Simulation summary

[DFT (LDA)] Ga-doped wurtzite Al0.75Sc0.25N with Ga on 16.7% of cation sites, (0001) monodomain film, in-plane biaxial strain 0%, a single quasi-random Al28Sc12Ga8N48 configuration (remark: not checked against measurements): piezoelectric stress coefficient e33 = 2.20 C/m², piezoelectric stress coefficient e31 = -0.73 C/m², piezoelectric stress coefficient e15 = -0.31 C/m², effective piezoelectric stress coefficient e31,f of a clamped film = -1.91 C/m²
[B2GP-PLYP-D3(BJ)//ωB97X-D3(BJ)] the gas-phase dissociative electron attachment e⁻ + NbO2 → NbO + O⁻ (remark: not checked against measurements): 0 K thermochemical threshold energy = 5.36 eV
[LAK on r²SCAN geometries] a-InGaZnO4 at a low density of 4.75 g/cm³, O atom (bonded to 2 In and 2 Zn; 2.64 Å from the defect) at an O vacancy holding one H (charge +1; as H on metal; the missing O was bonded to 3 In; nearest metals In at 1.9 Å, In at 2.1 Å, In at 2.1 Å, Zn at 3.2 Å and Zn at 3.4 Å) (remark: such values missed their lab check; a learned potential made the glass): ¹⁷O QCC (C_Q) = -1.09 MHz
[transition-state theory with Eckart tunneling on ωB97M-V//ωB97X-D3(BJ)] vapor-phase conversion of Ti(CH3)Cl3 and SiH2Cl2 into TiCl4 and SiH2ClCH3 by exchange of ligands (remark: not checked against measurements): log₁₀ of the rate coefficient in cm³ molecule⁻¹ s⁻¹ at 100 °C in the high-pressure limit = -33.5, log₁₀ of the rate coefficient in cm³ molecule⁻¹ s⁻¹ at 200 °C in the high-pressure limit = -29.8, log₁₀ of the rate coefficient in cm³ molecule⁻¹ s⁻¹ at 300 °C in the high-pressure limit = -27.4, log₁₀ of the rate coefficient in cm³ molecule⁻¹ s⁻¹ at 400 °C in the high-pressure limit = -25.7
[r²SCAN+rVV10] bare W(110), reaction SiH3(NSi2H6) → SiH2(NSi2H6)* + H*, 1.13 nm² cell (remark: not checked against measurements): energy of the adsorbed products relative to the separated reactants = -7.32 eV
[rev-vdW-DF2//r²SCAN+rVV10] amorphous SiO2 with 4.1 OH per nm², tricarbonyl(trimethylenemethane)ruthenium adsorbed on a full inhibitor layer of tris(dimethylamino)(methyl)silane (bound by SiMe(NMe2)3 + H* → SiC5H15N2* + C2H7N; 1.4 per nm²), less one molecule per cell,, 1.45 nm² cell (remark: not checked against measurements; one patch of a glass that a learned potential made; the slab has a lower form): energy change on adsorption of the intact molecule (negative if bound) = -0.69 eV
[DFT-r2SCAN] wurtzite AlN with 8.33% Zn and 8.33% Sn on the cation sublattice, zero stress, one Al40Zn4Sn4N48 special quasirandom structure (SQS) (remark: the same calculation in r2SCAN+rVV10 missed its lab check): electromechanical coupling coefficient k_t² = 6.6 %
[rev-vdW-DF2] H2O_ads + O_ads → 2 OH_ads on the (10-11) surface of ruthenium: dTS(O-H), breaking bond = 1.05 angstrom, H···O distance in the TS geometry (bond making) = 1.48 angstrom, ν‡ (magnitude of the imaginary frequency, fixed slab) = 179 cm-1, Bader charge on the adsorbate in the transition state (net) = -0.85 e, ZPVE correction to the forward barrier height = -0.04 eV